First-principles data

At the PBEsol ΔSCF on r²SCAN+rVV10 geometries level, a surface Si atom (bonded to 3 O, and to N of the adsorbate; 1.4 Å below the adsorbate-free surface's top heavy atom) beside reacted HNCO (turned into CH2NO2 (with OH from the slab, on Si)) on (101) surface of α-cristobalite SiO2 with a single-silanol density of 4.9 nm⁻² (adsorbate coverage of 0.61 per nm²) (remark: its lab check passed, but had no case like this; other products may be lower) shows a core-level Si 2p3/2 binding energy (from the vacuum level of the adsorbate-free surface, calibrated to one measured line) of 108.42 eV and a core-level Si 2p3/2 binding-energy shift (relative to the substrate's own line) of 0.02 eV.
At the r²SCAN + T-matrix and Boltzmann transport level, Fe_Ga in GaInZnO4 [R3m] (orientationally averaged, ordered configuration, +1 charge state with 4 unpaired electrons, without scattering by free carriers) (remark: this method missed its lab check on dopants that give free carriers; the defect's scattering is probably a little low; leaves out scattering by the defect's spin or reorientation; the change in the bonds probably reaches beyond the atoms calculated; the real, disordered material conducts heat much less well) shows a lattice thermal conductivity at 300 K (1e17 defects/cm³) of 24.8 W/(m K), a lattice thermal conductivity at 300 K (1e18 defects/cm³) of 24.8 W/(m K), a lattice thermal conductivity at 300 K (1e19 defects/cm³) of 24.7 W/(m K), a lattice thermal conductivity at 300 K (1e20 defects/cm³) of 23.9 W/(m K) and a lattice thermal conductivity at 300 K (1e21 defects/cm³) of 19.6 W/(m K).
According to harmonic transition-state theory on rev-vdW-DF2, the decomposition of surface-bound CH3OH to surface-bound CH2OH and hydrogen adatom on Ru(10-15) (remark: this method missed its lab check on barriers) has a log10 of the forward rate constant in s⁻¹ (200 °C) of 9.0, a log10 of the forward rate constant in s⁻¹ (300 °C) of 9.5, a log10 of the forward rate constant in s⁻¹ (400 °C) of 9.8, a log10 of the backward rate constant in s⁻¹ (300 °C, per site at unit coverages) of 5.3 and a log10 of the reaction probability per collision from the gas (300 °C) of 0.0.
At the PBEsol ΔSCF on r²SCAN+rVV10 geometries level, an N atom (bonded to H and 2 C; donating an H bond to O) of intact adsorbed pyrrole on hydroxylated monoclinic HfO2(-111), with 2.3 terminal OH and 2.3 bridging OH per nm² (coverage 0.76 per nm²) (remark: its lab check passed, but had no case like this) shows a core-level N 1s binding energy (from the vacuum level of the adsorbate-free surface, calibrated to one measured line) of 405.12 eV.
According to DD-PBE0 on HSE06 geometries, As_Si–Pt_Si in Si-I (charge 0, spin 1/2, about Cs symmetry, nucleus: Si with 1 Pt at 2.33 Å and 3 Si at 2.33 to 2.40 Å, 2.33 Å from the atom with the most spin, mean of 2 alike) has a net spin on the atom (in its Voronoi cell) of 0.144 electrons.